compound; space group; system; functional; remark; result; experimental value
AlGaZnO4; Imma, No. 74; -; B3PW91; -; calculated electronic band gap 5.3 eV; -
NbGaF6; R-3; Zr substituting for Nb, 1 in 4; HSE06; doubtful; total spin magnetic moment of the cell 1 μ_B; -
PbTa₂K₃O₉; #164; rubidium substitutional on potassium (site 1 of 2), 1 in 6; MACE-MPA-0 (machine-learned potential); -; substitution energy 0.4 eV; -
PoSe3; Im-3m, No. 229; (001) slab, 11.7 Å slab; HSE12s; doubtful; DOS within ~0.2 eV of E_F 0.419 states/eV per atom; -
La2W2O9; P-1; Ta substituting for W (5-fold site), 1 in 4; r2SCAN; -; "total spin magnetic moment of the cell 1 μ_B; largest atomic spin magnetic moment 0.475 μ_B"; -
K3Cl2I; P-3m1, No. 164; (11-20) slab, 4.6 Å slab; N12-SX; -; calculated smallest direct gap 4.709 eV; -
La3Bi2Se; P-3m1; (10-10) surface, 11.7 Å film; r2SCAN; -; vacuum work function 3.1 eV; -
2H-aluminum phosphide; -; (11-20) slab, 11.6 Å slab; HSE06@PBE; -; calculated smallest direct gap 2.642 eV; bulk AlP (zincblende, F-43m): smallest direct gap 3.63 eV (4 K, optical)
Ga2Co2Sr; P4/nmm, No. 129; (100) slab, 6.2 Å slab; PBEsol; -; surface formation energy 1.2 J m⁻²; -
Al2NP; Pmc21; C substituting for N, 1 in 16; HSE06; -; substitution energy 3.2 eV; -
cubic perovskite SrFeO3; Pm-3m; S substituting for O, 1 in 24; PBEsol; -; "DOS within ~0.4 eV of E_F 0.269 states/eV per atom; spin polarisation near the Fermi level -32.23 %; total spin magnetic moment of the cell 27.48 μ_B; largest atomic spin magnetic moment 2.724 μ_B"; -
Ag2HgBr4; I-42m; Se substituting for Br, 1 in 20; r2SCAN; -; "total spin magnetic moment of the cell 1 μ_B; largest atomic spin magnetic moment 0.347 μ_B"; -
CuPt3Ca3; Cmcm, No. 63; neutral Ca monovacancy (V_Ca) (14-fold site), 42 atoms per supercell; GAM; -; DOS within ~0.4 eV of E_F 0.414 states/eV per atom; -
Zr2Se3Te; Cm, No. 8; -; HSE06+D3; -; "unit-cell parameter a 26.82 angstrom; lattice parameter b 3.827 angstrom; unit-cell edge length c 6.618 angstrom; theoretical density 5.517 g/cm3; average nearest-neighbour interatomic distance 2.713 angstrom; angle β between the conventional lattice vectors a and c 104.2 degrees"; -
GaZn8Ag2; C2/m, No. 12; (001) slab, 19.0 Å slab; PBEsol; -; vacuum work function 4.2 eV; -
RuTi3; Fm-3m, No. 225; (110) slab, 4.4 Å slab; r2SCAN+SOC; -; magnetization M 0.7 μB per atom; -
BaHBr2; P2/m, No. 10; neutral Ba monovacancy (V_Ba) (16-fold site), 32 atoms per supercell, pure elements as reference; LDA; doubtful: it includes the strain energy of another functional's geometry; formation energy 9.3 eV; -
tetragonal zircon BiVO4; I41/amd; (100) surface, 11.0 Å film; HSE06; -; ionization energy 8.2 eV; -
Nb3MoRu2; Cmmm; -; PBEsol; -; lowest Γ-point phonon frequency excluding acoustic modes (imaginary reported as negative) 119.7 cm⁻¹; -
Cd3SSeTe; Cc, No. 9; (010) slab, 7.5 Å slab; PBEsol; -; calculated smallest direct gap 1.373 eV; -
Zn2PtTi5; I4/mmm, No. 139; -; TM; doubtful: it includes the strain energy of another functional's geometry; formation energy per atom -0.3 eV/atom; -
TiPrGe; P4/nmm, No. 129; -; PBEsol; -; magnetization M 0.7 μB per atom; -
SrSnS3; R-3; -; MS0; doubtful: it includes the strain energy of another functional's geometry; formation energy per atom -1.1 eV/atom; -
Y2Ir3PdGa4; P-4m2; neutral Pd-on-Ir antisite (4-fold site), 30-atom cell, from the pure elements; PBEsol; -; formation energy -0.3 eV; -
langasite-type Ca3Al3Si2NbO14; -; Al-site Pb (Pb_Al), 1 of 6 replaced; PBEsol; -; substitution energy 6.8 eV; -
SnTiBa2O6; Pmm2, No. 25; O-site H (H_O) (site 2 of 5), x_H = 8.33%; PBEsol; -; "unit-cell parameter a 4.080 angstrom; lattice parameter b 8.151 angstrom; unit-cell edge length c 4.090 angstrom; ⟨d⟩ from the doped site to its 2 NNs 2.132 angstrom; lattice volume change on a per-atom basis 1.768 %"; -
Cs2ReFBr5; I4mm; -; HSE06; not the ground state; formation energy per atom -1.5 eV/atom; -
La2Rh3Zn; P63/mmc; (10-10) surface, 4.8 Å film; HSE06; -; DOS within ~0.2 eV of E_F 0.728 states/eV per atom; -
ZnCu2SiSTe3; Cm, No. 8; Zn-site Ga (Ga_Zn), 1 of 4 replaced; optB88-vdW; doubtful: it includes the strain energy of another functional's geometry; substitution energy 0.7 eV; -
TlPS3; Immm, No. 71; (110) slab, 10.2 Å slab; PBEsol; -; ionization energy 5.7 eV; -
Ca3SnSe4; P4/mmm; (110) surface, 14.7 Å film; SCAN+rVV10; -; calculated smallest direct gap 0.876 eV; -
ReW3S4Se4; Pmm2, No. 25; neutral S monovacancy (V_S) (next to 1 Re and 2 W), 24 atoms per supercell; HSE06; -; "total spin magnetic moment of the cell 0.000 μ_B; largest atomic spin magnetic moment 0.000 μ_B"; -